Simulation summary

r²SCAN run on orthorhombic BaZn2Si2O7(111) surface in Cmcm, Ba termination above 2 O, from the bulk band edges finished: conduction band minimum below the vacuum level = 1.7 eV
r²SCAN run on Ca5Al2Si3O14 in C2/c, (10-1) surface, ending in Si over CaO, from the bulk band edges finished: conduction band minimum below the vacuum level = 0.2 eV
HSE06 run on Sr2Ag2NiO2Se2 in I4/mmm, (001) surface, ending in half a plane of Ag over Se, from the bulk band edges finished: conduction band minimum below the vacuum level = 4.3 eV
r²SCAN run on theta-aluminium oxide(100) surface in C2/m, O termination above AlO, from the bulk band edges finished: conduction band minimum below the vacuum level = 1.5 eV; vs experiment: Al2O3 (phase not stated): electron affinity 1.35 eV
r2SCAN+U run on tetragonal GeVO4(310) surface in I4_1md, 2 O termination above 2 O, GeV and 2 O, from the bulk band edges finished: conduction band minimum below the vacuum level = 5.7 eV
r²SCAN run on trigonal BaZn3(BO3)2F2(01-12) surface in P-3, ZnO2F termination above O, from the bulk band edges finished: conduction band minimum below the vacuum level = 2.7 eV
HSE06 run on RbBaTaS4 in Pnma, (100) surface, ending in S (out of BaS) over Ba, from the bulk band edges finished: conduction band minimum below the vacuum level = 1.8 eV
r²SCAN run on orthorhombic BaMgH4(001) surface in Cmcm, half a layer of H termination above BaMgH, from the bulk band edges finished: conduction band minimum below the vacuum level = 1.8 eV
r2SCAN+rVV10 run on wurtzite InP in P63mc, (21-30) surface, ending in InP over InP, from the bulk band edges finished: conduction band minimum below the vacuum level = 4.2 eV; vs experiment: InP (F-43m): electron affinity 4.38 eV (p-type)
r2SCAN+rVV10 run on orthorhombic Ag2GeTe2Se(110) surface in Cmc2_1, GeTeSe termination above Ag, from the bulk band edges finished: conduction band minimum below the vacuum level = 5.0 eV
HSE06 run on orthorhombic SrMgO2(001) surface in Pnma, O termination above SrMg, from the bulk band edges finished: conduction band minimum below the vacuum level = 1.6 eV
HSE06 run on rhombohedral SrBi2Se4(0001) surface in R-3m, Se termination above Bi, from the bulk band edges finished: conduction band minimum below the vacuum level = 4.9 eV
r²SCAN run on rhombohedral Ba2LaSbO6(01-12) surface in R-3, 2 O termination above LaSb, from the bulk band edges finished: conduction band minimum below the vacuum level = 0.3 eV
r²SCAN run on triclinic La5Gd3O12(010) surface in P1, GdO2 termination above La2O, from the bulk band edges finished: conduction band minimum below the vacuum level = 0.4 eV
r²SCAN run on triclinic K2U3O8(IO3)4(001) surface in P-1, OI (out of O3I) termination above 2 O (out of O3I) and I, from the bulk band edges finished: conduction band minimum below the vacuum level = 3.4 eV
r2SCAN+rVV10 run on orthorhombic SnBrCl(101) surface in Pnma, 2 Br termination above Sn, from the bulk band edges finished: conduction band minimum below the vacuum level = 3.7 eV
HSE06 run on orthorhombic CdZn3Se4(001) surface in Amm2, half a layer of Zn termination above 2 Se, from the bulk band edges finished: conduction band minimum below the vacuum level = 3.8 eV
r2SCAN+U run on rhombohedral MgNi4O8(01-12) surface in R-3m, O termination above Ni2O2, from the bulk band edges finished: conduction band minimum below the vacuum level = 5.9 eV
HSE06 run on cubic argentous oxide(111) surface in Pn-3m, O termination above 4 Ag, from the bulk band edges finished: conduction band minimum below the vacuum level = 4.5 eV
HSE06 run on weberite-type Pr3NbO7(001) surface, 2 O termination above PrNb, from the bulk band edges (remark: 4f levels left out) finished: conduction band minimum below the vacuum level = 2.4 eV
HSE06 run on rhombohedral KTe3O6F(10-11) surface in R-3, O termination above Te2O2F, from the bulk band edges finished: conduction band minimum below the vacuum level = 3.2 eV
HSE06 run on trigonal Sr3Se2S(10-11) surface in P-3m1, half a layer of Sr termination above Se, Sr and S, from the bulk band edges finished: conduction band minimum below the vacuum level = 1.6 eV
r²SCAN run on orthorhombic Sr2Si in Pnma, (001) surface, ending in Sr over Si, from the bulk band edges finished: conduction band minimum below the vacuum level = 1.8 eV
r²SCAN run on trigonal yttrium trifluoride (YF3) in P-3c1, (10-11) slab, 2 F termination above F, from the bulk band edges finished: conduction band minimum below the vacuum level = 2.1 eV